formula, case, functional, remark, result
the gas-phase reaction GeCl2(C2H4) → GeCl2 + C2H4, -, CCSD(T)//PBE0-D3(BJ), not checked against measurements; a ligand is only loosely held, bond-breaking enthalpy at 298 K 20.1 kJ/mol
bare beta-Si3N4 (0001), "band of the antisymmetric Si-N stretch of N bonded to Hf and two Si (mixed with the Hf-N stretch of N bonded to Hf and two Si; one mode per cell) at the reacting site after the step Hf(NEtMe)4 → Hf(NEtMe)3* + NEtMe*, cell area 1.5 nm²", r2SCAN+rVV10, such values missed their lab check in r2SCAN+rVV10; the product may have lower forms, harmonic vibrational frequency 955 cm^-1; harmonic vibrational frequency upon H-to-D isotopic substitution 950 cm^-1
non-crystalline In2O3, "O atom (bonded to 4 In at 2.09 to 2.16 Å), pristine, quenched model 4", DFT-r2SCAN, such values missed their lab check; a learned potential made the glass, ¹⁷O quadrupole coupling C_Q (eQV_zz/h) 1.57 MHz; quadrupole asymmetry parameter η 0.69
a-InGaZnO4 obtained at a quenching rate of 270 K ps⁻¹, "Zn atom (bonded to 4 O; 3.09 Å from the defect) at interstitial H (charge -1; as H on metal; nearest metals Ga at 1.7 Å, In at 2.3 Å, Ga at 2.5 Å, Ga at 2.6 Å and Zn at 3.1 Å)", DFT-r2SCAN, "not checked against measurements; a learned potential made the glass; usually not the lowest form at this charge; without the cell's charged background, about 0.2 eV higher per unit of positive charge; with the core hole its sign may differ", "ΔEB(Zn 1s, initial state) with respect to the pristine-film Zn average 0.34 eV; defect-induced initial-state shift in the Zn 1s binding energy of the same atom 0.01 eV"
gas-phase reaction TiH4 + H2O → TiH3(OH) + H2, -, PBE0-D3(BJ), not checked against measurements; the reactants first form a complex; the barrier from the reactants' complex may be much higher, "Δ‡H (one step, 298 K, from separated reactants) -64.3 kJ/mol; entropic term ΔS‡ of the one-step barrier at 298 K and 1 bar, measured from separated reactants -123 J/(mol K)"
organosilicate glass (SiCOH) with two methyl groups to three Si (modelled as Si27C18O45H54), "one CO molecule, at one cell's lowest site, centred 2.51 Å from the nearest atom of the undisturbed glass, closest contact O to H 2.55 Å, at rest", r2SCAN+rVV10, the glass is a bond-switching model, highest harmonic frequency of the guest (host atoms fixed) 2180 cm^-1; 2nd largest harmonic wavenumber of the guest species with the host immobilized 110 cm^-1; 3rd highest guest harmonic frequency in the frozen-host approximation 110 cm^-1; 4th highest harmonic frequency of the guest (host atoms fixed) 100 cm^-1; 5th highest harmonic frequency of the guest (host atoms fixed) 90 cm^-1; 6th highest harmonic frequency of the guest (host atoms fixed) 60 cm^-1
α-AlF3(01-12) at its sixfold site, "ligand transfer F* + AlCl(CH3)2 → CH3* + AlFCl(CH3), which hands CH3 to a top Al atom (originally bonded to 6 F), 1.92 nm² cell", transition-state theory on ωB97M-V//r2SCAN+rVV10, r2SCAN+rVV10 missed its lab check on barriers; a higher saddle may lie on the way; a lower path may exist; the barrier may be largely the molecule's release from another site; the products lie above the transition state; the saddle may be that of another motion, log10 of the first-order rate constant in s⁻¹ for reaction of the adsorbed reactant at 150 °C -4.7; log10 of the first-order rate constant in s⁻¹ for reaction of the adsorbed reactant at 250 °C -1.4; log10 of the first-order rate constant in s⁻¹ for reaction of the adsorbed reactant at 350 °C 0.8
amorphous oxide with a metal composition of In:Ga:Zn = 3:1:2, "In atom (bonded to 4 O and 1 H; to 5 O without the defect; 2.03 Å from the defect) at an O vacancy holding one H (charge +1; as H on metal; the missing O was bonded to 1 In, 1 Ga and 2 Zn; nearest metals Ga at 1.7 Å, In at 2.2 Å, Zn at 2.9 Å, Zn at 3.0 Å and Zn at 3.0 Å)", DFT-r2SCAN, "such values missed their lab check, which had only other elements; a learned potential made the glass; includes a lasting rearrangement of the glass; the sign means little, as η is near 1", quadrupole coupling constant C_Q of ¹¹⁵In 279 MHz; quadrupole asymmetry parameter η 0.92
clean Ge(100)-p(2×2) with buckled dimers, "BCl3 adsorbed, 1.28 nm² supercell", optB88-vdW//r2SCAN+rVV10, not checked against measurements; the adsorbed molecule has a nearly broken bond, "adsorption energy for molecular (undissociated) adsorption, negative if favorable -0.88 eV"
single layer of SnS-type SnSe, uniform polarization reversal at fixed lattice, r2SCAN+rVV10, not checked against measurements, E_barrier (polarization switching) 66.63 meV per 4-atom cell
interstitial hydrogen in amorphous indium gallium zinc oxide (In:Ga:Zn = 5:1:6), -, HSE06 (relaxed in HSE06) + transition-state theory with r2SCAN prefactors, "a learned potential made the glass; the activation energy is too high, to judge by measurements", "standard deviation over samples of the activation energy of the defect's diffusivity at charge +1, 100 to 400 °C 0.12 eV"
gaseous Co(SiH3)(CO)3, -, ωB97X-D3(BJ), -, total dipole moment 1.09 D